DFT results

PBE+U gives NaPtCoF6 in P42nm a lattice constant a of 4.891 Å and a lattice constant c of 10.10 Å.
DFT-PBE gives HfMoO5 in Pm (remark: doubtful) a mean electron effective mass of 0.78 m_e.
GW (G0W0@PBE) predicts that NaCl-type rubidium bromide has a theoretical band gap of 6.7 eV. In experiments on it, the band gap is 7.4 eV (rocksalt).
MACE-MPA-0 (machine-learned potential) gives orthorhombic barium iodide in Pnma ((001) in-plane biaxial strain of +4.5%, no out-of-plane cell relaxation) (remark: without LO-TO splitting) a highest zone-center phonon frequency of 97 cm-1.